First-principles data

gaseous SeHEt, name: ethylhydridoselenium by binary-encounter-Bethe (BEB) theory on Hartree-Fock orbitals with an ωB97M-V threshold (remark: not checked against measurements) => total ionization cross section at an incident electron energy of 10 eV 0.313 Å², total ionization cross section at an incident electron energy of 12 eV 0.872 Å², total ionization cross section at an incident electron energy of 15 eV 2.03 Å², total ionization cross section at an incident electron energy of 20 eV 4.39 Å², total ionization cross section at an incident electron energy of 30 eV 7.55 Å², total ionization cross section at an incident electron energy of 50 eV 9.90 Å²
gaseous LaCl2(NEtMe), name: dichloro(ethylmethylamido)lanthanum by binary-encounter-Bethe (BEB) theory on Hartree-Fock orbitals with an ωB97M-V threshold (remark: not checked against measurements; Hartree-Fock's electronic state may differ from DFT's) => total ionization cross section at an incident electron energy of 10 eV 0.330 Å², total ionization cross section at an incident electron energy of 12 eV 0.874 Å², total ionization cross section at an incident electron energy of 15 eV 3.53 Å², total ionization cross section at an incident electron energy of 20 eV 8.37 Å², total ionization cross section at an incident electron energy of 30 eV 14.9 Å², total ionization cross section at an incident electron energy of 50 eV 20.5 Å²
gaseous WI5, name: tungsten pentaiodide by binary-encounter-Bethe (BEB) theory on Hartree-Fock orbitals with an ωB97M-V threshold (remark: not checked against measurements; its ionization threshold is unsure; Hartree-Fock's electronic state may differ from DFT's) => total ionization cross section at an incident electron energy of 10 eV 0.579 Å², total ionization cross section at an incident electron energy of 12 eV 3.19 Å², total ionization cross section at an incident electron energy of 15 eV 8.66 Å², total ionization cross section at an incident electron energy of 20 eV 16.5 Å², total ionization cross section at an incident electron energy of 30 eV 24.8 Å², total ionization cross section at an incident electron energy of 50 eV 29.5 Å²
gaseous MoI5, name: molybdenum pentaiodide by binary-encounter-Bethe (BEB) theory on Hartree-Fock orbitals with an ωB97M-V threshold (remark: not checked against measurements; Hartree-Fock's electronic state may differ from DFT's) => total ionization cross section at an incident electron energy of 10 eV 0.632 Å², total ionization cross section at an incident electron energy of 12 eV 3.20 Å², total ionization cross section at an incident electron energy of 15 eV 8.73 Å², total ionization cross section at an incident electron energy of 20 eV 16.5 Å², total ionization cross section at an incident electron energy of 30 eV 24.8 Å², total ionization cross section at an incident electron energy of 50 eV 29.4 Å²
gaseous Se(NCO)2, name: bis(isocyanato)selenium by binary-encounter-Bethe (BEB) theory on Hartree-Fock orbitals with an ωB97M-V threshold (remark: not checked against measurements) => total ionization cross section at an incident electron energy of 10 eV 0.132 Å², total ionization cross section at an incident electron energy of 12 eV 0.489 Å², total ionization cross section at an incident electron energy of 15 eV 1.33 Å², total ionization cross section at an incident electron energy of 20 eV 3.15 Å², total ionization cross section at an incident electron energy of 30 eV 6.66 Å², total ionization cross section at an incident electron energy of 50 eV 10.0 Å²
gaseous LuOF, name: fluorooxolutetium by binary-encounter-Bethe (BEB) theory on Hartree-Fock orbitals with an ωB97M-V threshold (remark: not checked against measurements; Hartree-Fock's electronic state may differ from DFT's) => total ionization cross section at an incident electron energy of 10 eV 0.245 Å², total ionization cross section at an incident electron energy of 12 eV 0.818 Å², total ionization cross section at an incident electron energy of 15 eV 1.63 Å², total ionization cross section at an incident electron energy of 20 eV 3.02 Å², total ionization cross section at an incident electron energy of 30 eV 4.88 Å², total ionization cross section at an incident electron energy of 50 eV 6.69 Å²
gaseous Rh(SiH3), name: (silyl)rhodium by binary-encounter-Bethe (BEB) theory on Hartree-Fock orbitals with an ωB97M-V threshold (remark: not checked against measurements; Hartree-Fock's electronic state may differ from DFT's) => total ionization cross section at an incident electron energy of 10 eV 0.351 Å², total ionization cross section at an incident electron energy of 12 eV 0.994 Å², total ionization cross section at an incident electron energy of 15 eV 2.64 Å², total ionization cross section at an incident electron energy of 20 eV 5.10 Å², total ionization cross section at an incident electron energy of 30 eV 8.14 Å², total ionization cross section at an incident electron energy of 50 eV 10.1 Å²
gaseous Ta(O)H2, name: dihydridooxotantalum by binary-encounter-Bethe (BEB) theory on Hartree-Fock orbitals with an ωB97M-V threshold (remark: not checked against measurements; Hartree-Fock's electronic state may differ from DFT's) => total ionization cross section at an incident electron energy of 10 eV 0.147 Å², total ionization cross section at an incident electron energy of 12 eV 0.344 Å², total ionization cross section at an incident electron energy of 15 eV 1.19 Å², total ionization cross section at an incident electron energy of 20 eV 2.92 Å², total ionization cross section at an incident electron energy of 30 eV 5.01 Å², total ionization cross section at an incident electron energy of 50 eV 6.50 Å²
gaseous SeCl(SH), name: chloro(sulfanyl)selenium by binary-encounter-Bethe (BEB) theory on Hartree-Fock orbitals with an ωB97M-V threshold (remark: not checked against measurements) => total ionization cross section at an incident electron energy of 10 eV 0.139 Å², total ionization cross section at an incident electron energy of 12 eV 0.702 Å², total ionization cross section at an incident electron energy of 15 eV 2.17 Å², total ionization cross section at an incident electron energy of 20 eV 4.95 Å², total ionization cross section at an incident electron energy of 30 eV 8.33 Å², total ionization cross section at an incident electron energy of 50 eV 10.8 Å²
gaseous SnEtCl2, name: dichloro(ethyl)tin by binary-encounter-Bethe (BEB) theory on Hartree-Fock orbitals with an ωB97M-V threshold (remark: not checked against measurements) => total ionization cross section at an incident electron energy of 10 eV 0.183 Å², total ionization cross section at an incident electron energy of 12 eV 0.517 Å², total ionization cross section at an incident electron energy of 15 eV 2.28 Å², total ionization cross section at an incident electron energy of 20 eV 6.02 Å², total ionization cross section at an incident electron energy of 30 eV 11.0 Å², total ionization cross section at an incident electron energy of 50 eV 14.8 Å²
gaseous IrO(OH), name: hydroxooxoiridium by binary-encounter-Bethe (BEB) theory on Hartree-Fock orbitals with an ωB97M-V threshold (remark: not checked against measurements; Hartree-Fock's electronic state may differ from DFT's) => total ionization cross section at an incident electron energy of 10 eV 0.0347 Å², total ionization cross section at an incident electron energy of 12 eV 0.289 Å², total ionization cross section at an incident electron energy of 15 eV 0.912 Å², total ionization cross section at an incident electron energy of 20 eV 2.48 Å², total ionization cross section at an incident electron energy of 30 eV 4.92 Å², total ionization cross section at an incident electron energy of 50 eV 7.12 Å²
gaseous AsFCl, name: chlorofluoroarsenic by binary-encounter-Bethe (BEB) theory on Hartree-Fock orbitals with an ωB97M-V threshold (remark: not checked against measurements) => total ionization cross section at an incident electron energy of 10 eV 0.115 Å², total ionization cross section at an incident electron energy of 12 eV 0.329 Å², total ionization cross section at an incident electron energy of 15 eV 1.03 Å², total ionization cross section at an incident electron energy of 20 eV 2.57 Å², total ionization cross section at an incident electron energy of 30 eV 4.86 Å², total ionization cross section at an incident electron energy of 50 eV 6.78 Å²
gaseous Sr(OH)2, name: dihydroxostrontium by binary-encounter-Bethe (BEB) theory on Hartree-Fock orbitals with an ωB97M-V threshold (remark: not checked against measurements) => total ionization cross section at an incident electron energy of 10 eV 0.118 Å², total ionization cross section at an incident electron energy of 12 eV 0.730 Å², total ionization cross section at an incident electron energy of 15 eV 1.81 Å², total ionization cross section at an incident electron energy of 20 eV 3.53 Å², total ionization cross section at an incident electron energy of 30 eV 5.67 Å², total ionization cross section at an incident electron energy of 50 eV 7.40 Å²
gaseous GaCl2(AsH3), name: (arsine)dichlorogallium by binary-encounter-Bethe (BEB) theory on Hartree-Fock orbitals with an ωB97M-V threshold (remark: not checked against measurements) => total ionization cross section at an incident electron energy of 10 eV 0.275 Å², total ionization cross section at an incident electron energy of 12 eV 0.639 Å², total ionization cross section at an incident electron energy of 15 eV 2.46 Å², total ionization cross section at an incident electron energy of 20 eV 6.04 Å², total ionization cross section at an incident electron energy of 30 eV 10.5 Å², total ionization cross section at an incident electron energy of 50 eV 13.7 Å²
gaseous Bi(SH)3, name: tris(sulfanyl)bismuth by binary-encounter-Bethe (BEB) theory on Hartree-Fock orbitals with an ωB97M-V threshold (remark: not checked against measurements) => total ionization cross section at an incident electron energy of 10 eV 0.194 Å², total ionization cross section at an incident electron energy of 12 eV 1.45 Å², total ionization cross section at an incident electron energy of 15 eV 4.18 Å², total ionization cross section at an incident electron energy of 20 eV 8.41 Å², total ionization cross section at an incident electron energy of 30 eV 13.3 Å², total ionization cross section at an incident electron energy of 50 eV 16.4 Å²
gaseous RhCl2(NH2), name: amidodichlororhodium by binary-encounter-Bethe (BEB) theory on Hartree-Fock orbitals with an ωB97M-V threshold (remark: not checked against measurements; Hartree-Fock's electronic state may differ from DFT's; a ground state's spin is unsure) => total ionization cross section at an incident electron energy of 10 eV 0.0803 Å², total ionization cross section at an incident electron energy of 12 eV 0.402 Å², total ionization cross section at an incident electron energy of 15 eV 1.86 Å², total ionization cross section at an incident electron energy of 20 eV 4.81 Å², total ionization cross section at an incident electron energy of 30 eV 8.91 Å², total ionization cross section at an incident electron energy of 50 eV 12.4 Å²